First-principles data

According to one-shot HSE06 on r2SCAN+rVV10 orbitals and geometries, a free-standing ZrO2 slab (parent phase: tetragonal P42/nmc, orientation: (101), cation layers: 6) (indices referred to a 3.6 × 3.6 × 5.2 Å cell, clean surfaces, 2 Al substituting for Zr and 1 O vacancy per 45 Å² surface cell, dopants in the second cation layer from the surface) (remark: the same calculation in r2SCAN+rVV10 missed its lab check; the doped film is only metastable with the dopants in the middle) has a segregation energy relative to the film center (negative = favorable) of -0.567 eV per Al.